Computed values

We ran r2SCAN+rVV10 on one Sc atom on substrate-free monolayer 1H-MoTe2 with an isolated O_Te point defect in the top Te sublayer (at the first-order saddle point of the penetration path) (remark: the highest hop lies on one face, not in the crossing) and found that its height above the sheet's mid-plane is -2.75 Å, its Bader charge of Sc is 1.43 e, its Hirshfeld moment of Sc is 0.01 μB, its net spin moment is 1 μB, its shortest Sc-Te distance is 2.57 Å and its shortest Sc-Mo distance is 2.86 Å.

When one Cd atom on substrate-free monolayer 1H-WS2 with an isolated O_S point defect in the top S sublayer (at the first-order saddle point of the penetration path) is calculated with r2SCAN+rVV10, the height above the sheet's mid-plane is -0.05 Å, the Bader charge of Cd is 0.53 e, the Hirshfeld moment of Cd is 0.00 μB, the net spin moment is 0.0 μB, the shortest Cd-O distance is 2.10 Å and the shortest Cd-S distance is 2.44 Å.

When one Nb atom on substrate-free monolayer 1H-MoSe2 with an isolated O_Se point defect in the top Se sublayer (binding site reached from above the sheet) is calculated with r2SCAN+rVV10 (remark: this method missed its lab check), the height above the sheet's mid-plane is 2.38 Å.

When single Ca atom on free-standing monolayer 1H-WSe2 with a V_WSe3 vacancy complex (one W and three neighbouring Se, cut from the upper face) (binding site reached from above the sheet) is calculated with r2SCAN+rVV10 (remark: this method missed its lab check), the height above the sheet's mid-plane is 0.96 Å.

When one Sc atom on substrate-free monolayer 1H-TaS2 with an isolated O_S point defect in the top S sublayer (at the first-order saddle point of the penetration path) is calculated with rev-vdW-DF2, the height above the sheet's mid-plane is -0.34 Å, the Bader charge of Sc is 1.63 e, the Hirshfeld moment of Sc is 0.00 μB, the net spin moment is 0.0 μB, the shortest Sc-O distance is 2.05 Å and the shortest Sc-S distance is 2.44 Å.

We ran r2SCAN+rVV10 on Re single atom + V_S(top) in free-standing GaS monolayer (adsorption site on approach from below) (remark: this method missed its lab check) and found that its height above the sheet's mid-plane is -4.08 Å.

When lone magnesium atom on a free-standing one-layer 1H-WSe2 membrane with a top-side Se vacancy dimer (binding site reached from above the sheet) is calculated with r2SCAN+rVV10 (remark: this method missed its lab check), the height above the sheet's mid-plane is 2.03 Å.

We ran r2SCAN+rVV10 on one Nb atom on suspended single-layer h-BN with a 21.8° tilt GB made of 5-7 rings, N-N bonded (at the site of strongest binding) and found that its height above the sheet's mid-plane is -1.28 Å, its Bader charge of Nb is 1.68 e, its Hirshfeld moment of Nb is 0.92 μB, its net spin moment is 1 μB, its shortest Nb-N distance is 1.95 Å and its shortest Nb-B distance is 2.20 Å.